First-principles data

crystal	system	method	remark	eQV_zz/h at the ⁷⁵As nucleus [MHz]	η
cubic AsGa	Ag_Ga, charge -1, spin 1/2, about C1 symmetry, nucleus: As with 3 Ga at 2.42 to 2.44 Å and 1 Ag at 2.55 Å, with the most spin	HSE06	sensitive to the k-mesh; rough, as it's sensitive to the k-mesh	47.4	0.01